compound  case  method  remark  trap level E_t(+4/+2) measured from E_V of the MoS2 monolayer [eV]
V_O + 2H defect close to the a-Al2O3/1L-MoS2 interface  distance from interface 1 into the amorphous Al2O3: 1.5 Å  r²SCAN+rVV10  one site in one model; the passivant doesn't stay bonded at the defect; includes a wider rearrangement of the stack; an unsure charge correction; the same calculation in HSE06 missed its lab check  1.37